Computed values

Crystal; Symmetry; Case; Method; d_min(Zn–Te), q = +2 [Å]; d_min(Zn–Sb), q = 0 [Å]
BiSbTe₃; P2/m; interstitial Zn atom, an ordered alloy; r2SCAN+rVV10; 2.55; 2.60